DFT results

* the reaction NH2* → NH* + H* on Mo(110) precovered with 7.1 NH per nm², 1.12 nm² cell: harmonic transition-state theory on r2SCAN+rVV10//rev-vdW-DF2 (remark: the same calculation in rev-vdW-DF2 missed its lab check on clean surfaces' barriers; the layer rearranges into a higher form than its reference, and a lower one may exist; the layer has a lower arrangement that the search missed; the barrier may be too high, as the path starts above the reactants' lowest state; the layer rearranges into a lower form than its reference; the search may have missed a lower arrangement of the layer) log10 of the reverse rate constant in s⁻¹ at 300 °C, per site at unit coverages 1.7